Computed values

- Mo3RuN4 in P-3m1, no. 164: optB88-vdW near-Fermi-level density of states (DOS, window half-width ≈ 0.2 eV) 0.665 states/eV per atom
- HfTiN2O in I4mm, no. 107: DFT (PBEsol) average volume per atom 15.5 Å³/atom
- Mg2CdSe2Te in Cmc21: optB86b-vdW directional harmonic mean hole mass ⟨1/m_h*⟩⁻¹ 0.445 m₀
- In4Ga2As3Sb3 in P3m1, no. 156, +0.5% uniaxial deformation along [1-100]: HISS energy difference ΔE with respect to the unstrained lattice -0.062 meV atom⁻¹, uniaxial normal stress (compression negative) 0.236 GPa